double perovskite Nd₂MgTiO₆ by r2SCAN meta-GGA => r2SCAN phonon thermal conductivity in the a direction at 300 K from Boltzmann transport theory 5.92 W m-1 K-1, lattice contribution to the thermal conductivity along b at 300 K (Boltzmann transport, r2SCAN meta-GGA) 4.76 W m-1 K-1, c-axis phonon thermal conductivity κph at T = 300 K (Boltzmann transport equation, r²SCAN meta-GGA) 6.20 W m-1 K-1, phonon MFP at 50% of cumulative κL at 300 K from the Boltzmann transport equation with r2SCAN 81.7 nm, Tr(κL)/3 of the isotopically pure material at 300 K (BTE, r2SCAN functional) 5.70 W m-1 K-1, relative weight of four-phonon processes in the scattering of heat-conducting phonons at 300 K (r2SCAN Boltzmann transport) 5.4 %